{"compound": "Mn4Al3Si", "space_group": "P4/mmm, No. 123", "system": "(001)-plane biaxial strain: +0.75%", "method": "PBEsol+SOC", "density of states within about 0.2 eV of the Fermi level [states/eV per atom]": 0.840, "largest spin moment on one atom [μB]": 1.934, "largest orbital moment on one atom, in size [μB]": 0.047}
{"compound": "In3GaP3As", "space_group": "Pmm2", "method": "hybrid DFT (HSE06)", "calculated band gap [eV]": 1.17}